Simulation summary

* famatinite-type Cu3AsSe4, under biaxial strain of +1.5% in the (110) plane: DFT (PBEsol) volume per atom 21.3 Å³ per atom
* Al10NiCo3Ti2 (Amm2): MACE-MPA-0 (machine-learned potential) volume per atom 13.8 Å³ per atom